Simulation summary

Crystal, Space group, System, Functional, Remark, Result
aqueous [Pb(C3H3O4)(H2O)3]⁺ ion, -, "roughly square pyramidal, singlet, ligand bound by 2 carboxyl O, protonated at carboxyl O; ligand, in any protonation state: malonate", B3LYP-D4/C-PCM with no outer waters, -, shortest bond length from Pb to the ligand's carboxyl O 2.438 Å; longest bond length from Pb to the ligand's carboxyl O 2.698 Å; shortest bond length from Pb to water 2.550 Å; longest bond length from Pb to water 2.627 Å
"SiH(GeH3)2-GeH3 + HF2⁻ + NH4⁺ reaction (aqueous, Si-Ge cleavage, SiGe cluster model)", -, "3 extra explicit H2O, [preassociated etchant] = 1 M, associative mechanism", ωB97M-V/SMD//B3LYP-D4, this method missed its lab check; ωB97M-V's barriers for Ge and SiGe are far above those from measured etch rates, "Gibbs energy barrier at 25 °C (largest rise from the reactants or any minimum reached first) 95.8 kJ/mol; log10 of the Eyring rate per bond in s⁻¹ (25 °C, 1 mol/L of preassociated etchant) -4.0"
HfZrO4 (hafnium zirconium oxide), Pc, "Mg_Hf–Si_Hf complex, polar orthorhombic phase, Hf and Zr in alternate (001) planes, charge -2, atom: Mg with 7 O at 2.03 to 2.46 Å, part of the defect", PBEsol ΔSCF on r²SCAN geometries, "such values missed their lab check, which had only other elements; the frozen core may make Mg's shifts 10 to 20% too large", core-level Mg 2p binding-energy shift (relative to Mg on Hf's site at charge -2) 0.15 eV
hydroxylated m-HfO2(-111) with terminal and bridging OH coverages of 2.3 and 2.3 nm⁻², -, "surface O atom (bonded to 2 Hf, and to Ga of the adsorbate; 0.7 Å below the adsorbate-free surface's top heavy atom) beside the adsorbed product of the step O-H* + GaEt3 → O-GaEt2* + C2H6, at a coverage of 0.76/nm²", PBEsol ΔSCF on r²SCAN+rVV10 geometries, "its lab check passed, but had no case like this; the product may have lower forms", "core-level O 1s binding energy (from the vacuum level of the adsorbate-free surface, calibrated to one measured line) 535.14 eV; core-level O 1s binding-energy shift (relative to the substrate's own line) -0.20 eV"
adsorbate-free Si(111)-2×2 surface with adatoms, -, "band of the bend of SiH bonded to four Si (2 modes per cell) at the reacting site after the step PH3(g) → PH2* + H* (at an adatom and the nearest rest atom (bare Si and bare Si)), slab model with a cell area of 1.5 nm²", r²SCAN+rVV10, not checked against measurements; the product may have lower forms, "infrared intensity (per cell, field normal to the surface) 0.0 km/mol"
first transition state in the aqueous cleavage of the Si-Si bond of Si(SiH3)3-SiH3 (a cluster model of silicon) by acid hydrolysis with H3O⁺, -, "3 further explicit waters, etchant at 1 mol/L, dissociative path; at this point: Si-Si breaks and 2 H transfers", B3LYP-D4/C-PCM, -, Si-Si distance (bond to the leaving group) 2.581 Å; magnitude of the imaginary frequency 1161 cm-1
HfN (hafnium nitride), Fm-3m, "free-standing 0.68 nm thick (100) film, 3-layer slab at 300 K, current in the [011] direction", PBEsol + non-self-consistent spin-orbit coupling on rescaled r²SCAN geometries, not checked against measurements, ballistic conductance per width 7.83 G₀/nm; ballistic conductance per cross-sectional area 0.901 ×10¹⁵ S/m²; ratio to the bulk's ballistic conductance per area 0.786; ratio to the bulk's conductivity (at the same constant relaxation time) 0.662
Hf0.5Zr0.5O2 on SiO2 (both amorphous), -, Hf atom (bonded to 6 O at 1.97 to 2.51 Å; 2.6 Å from the defect's centre; 0.7 Å into the amorphous Hf0.5Zr0.5O2 from the interface) at an O vacancy (charge +2; 2.7 Å into the amorphous Hf0.5Zr0.5O2 from the interface) in a stack, HSE06, one small model of the interface; includes a wider rearrangement of the stack; atoms move off their sites, intrinsic-atomic-orbital (IAO) charge of Hf (ground state) 1.64 e
a-InGaZnO (In:Ga:Zn = 1:2:1), -, "O atom (bonded to 1 In, 2 Ga and 1 Zn; 3.58 Å from the defect) at interstitial H (charge -1; as a hydroxyl; nearest metals In at 2.5 Å, Zn at 2.6 Å, In at 2.7 Å, In at 2.7 Å and Zn at 2.8 Å)", r2SCAN, "such values missed their lab check; a learned potential made the glass; it may ionize in a larger cell; metals trap two of the electrons, and in HSE06 such forms are almost never as stable as charge +1; includes a lasting rearrangement of the glass", quadrupole coupling C_Q of ¹⁷O 2.83 MHz; field-gradient asymmetry η 0.47
Ru, P63/mmc, "Cu-C pair (Cu on Ru's site and interstitial C), cell with 96 lattice sites, defect–defect distance 4.48 Å, 1 bridging host atom, C 6-fold coordinated to Ru", r2SCAN, -, change in the relaxation volume on pairing -0.2 Å³; largest displacement of a host atom 0.12 Å; Bader charge of Cu 0.06 e; shortest Cu-Ru distance 2.58 Å; displacement of Cu off the lattice site 0.05 Å; Bader charge of C -0.83 e
rearranged a-Si3N4 slab with NH2 and NH species, -, "one impact of a neutral 25 eV Cl atom, incidence: normal, impact parameters: 1.12 Å (N, 4.2 Å deep) and 0.41 Å (Si, 5.2 Å deep), slab temperature: 0 K, depth origin: topmost host atom, positive downward", r²SCAN molecular dynamics, "one trajectory, not a mean; a learned potential made the glass", distance from the projectile to its nearest atom (at 33 fs) 1.93 Å; distance from the projectile to its nearest atom (at 39 fs) 1.65 Å; distance from the projectile to its nearest atom (at 45.4 fs) 1.63 Å; distance from the projectile to its nearest atom (at 83.6 fs) 2.42 Å; distance from the projectile to its nearest atom (at 241.1 fs) 2.19 Å; distance from the projectile to its nearest atom (at 362.5 fs) 2.09 Å
α-cristobalite SiO2(101) slab bearing 4.9 single silanols (≡Si-OH) per square nanometer of surface, -, "gain peak (mostly the O-H stretch of OH bonded to B and Hf) in the infrared difference spectrum (after less before, reacting groups only, field normal to the surface, 20 cm-1 line width) of the step B-O-H* + HfCl4 → B-O-HfCl3* + HCl (earlier: BCl3 binds at O-H and loses Cl as HCl, then H2O replaces the grafted group's Cl with OH, releasing HCl (twice)), slab model with a cell area of 1.6 nm²", r²SCAN+rVV10, not checked against measurements; the product may have lower forms, "infrared intensity gained (per cell, as that of one line of the same height) 17 km/mol"
MoP (molybdenum phosphide), P-6m2, "Sn diffusion by exchange with a vacancy, at a Mo lattice site with a paired Mo vacancy, rich limits bounded by the pure elements or by spontaneously forming vacancies, no competing compounds included", RPBE on r²SCAN geometries, the same calculation in r2SCAN missed its lab check; a structure wasn't relaxed in its final electronic state; an upper bound; diffusion in real samples may be far faster, activation energy of diffusion with equilibrium vacancies (Mo-rich) 5.18 eV; activation energy of diffusion with equilibrium vacancies (P-rich) 3.93 eV
decomposition of surface-bound SiHCl3 to surface-bound SiHCl2 and Cl on Si-terminated TaSi2(10-12) bearing an Cl precoverage of 7.9 per nm², -, periodic surface cell of 1.53 square nanometres, rev-vdW-DF2, "this method missed its lab check on clean surfaces' barriers; the layer has a lower arrangement that the search missed; the surface itself rearranges; counts from the reactant's rearranged layer; the top may be too high, as its layer is in a higher form than the reactant's; may include a further rebuilding of the surface", energy of the transition state relative to the gas-phase reactant 1.53 eV
gaseous disilazane, -, -, G0W0@ωB97X-D3(BJ)//ωB97X-D3(BJ), -, "binding energy of occupied level 7 (counted from the highest, with levels of like energy grouped) 15.5 eV; binding energy of occupied level 8 (counted from the highest, with levels of like energy grouped) 18.2 eV; binding energy of occupied level 9 (counted from the highest, with levels of like energy grouped) 18.6 eV"
silicon dangling bond back-bonded to three silicon atoms near the interface of SiO2 with Si(001), -, "0.7 Å into the Si from interface 2, total charge 0, reaction: Si-F + H2O → Si-OH + HF", r²SCAN+rVV10, one path at one site in one model; not checked against measurements, energy of the initial state relative to the neutral passivated site alone and H2O in the gas -0.44 eV; energy of the transition state relative to the neutral passivated site alone and H2O in the gas 0.69 eV; energy of the final state relative to the neutral passivated site alone and H2O in the gas -0.19 eV